DFT results

a single Sb adatom on monolayer 1T-PtSe2, unreacted with the surface
functional: HSE06+D3(BJ)//r2SCAN+rVV10
remark: the same calculation in r2SCAN+rVV10 missed its lab check; the intact adatom is only metastable
energy required to remove the adatom from the surface to vacuum as a free atom: 0.78 eV